Computed values

* cubic Ba2FeCoO6 (#225): DFT (PBEsol) K_0 148 GPa
* tetragonal Co2Al3 (#139): TM near-Fermi-level density of states (DOS, window half-width ≈ 0.2 eV) 0.272 states/eV per atom, DOS spin polarization near E_F 63.08 %, highest spin moment of any atom 0.633 μ_B
* monoclinic lanthanum chromate(V) (#15): DFT (PBEsol) (remark: doubtful: it relaxed to a cell whose proportions differ from the given one's by over 8%) near-Fermi-level density of states (DOS, window half-width ≈ 0.4 eV) 0.394 states/eV per atom, DOS spin polarization near E_F 96.04 %, highest spin moment of any atom 0.894 μ_B
* monoclinic TiW2NiSi4 (#6), uniaxial strain ε = -1.2% along [010]: DFT (r2SCAN) near-Fermi-level density of states (DOS, window half-width ≈ 0.2 eV) 0.605 states/eV per atom
* trigonal CaRhO6Br (#149), (0001) biaxial strain, ε = +2.4%: DFT (r2SCAN) calculated E_g 0.7 eV
* rhombohedral Co4Ag3 (#166), uniaxial strain ε = -1.5% along [11-20]: PBEsol+DMFT largest persistent d-electron local moment in the paramagnet 1.161 μ_B, maximum instantaneous local moment of a d shell 1.740 μ_B, quasiparticle mass enhancement 3.251
* trigonal BaPbAu2As2 (#164), (11-20) biaxial strain, ε = -0.8%: PET-OMAD-S (machine-learned potential) strain energy 1.046 meV atom⁻¹, average in-plane stress (σ_xx + σ_yy)/2 (tensile > 0) -0.830 GPa
* Ga2In2P3As (Cc): GFN1-xTB (tight binding) volume 24 A^3/atom